Crystal, Space group, Functional, Result
Cd1 Cl6 K1 U1, "P-31c, #163", r2SCAN+U, mean Bader charge (K) 0.89 e; mean Bader charge (Cd) 1.24 e; mean Bader charge (U) 2.15 e; mean Bader charge (Cl) -0.71 e
SrMgAu2Si2, P-3m1, DFT-r2SCAN, mean Bader charge (Sr) 1.41 e; mean Bader charge (Mg) 1.65 e; mean Bader charge (Au) -1.46 e; mean Bader charge (Si) -0.08 e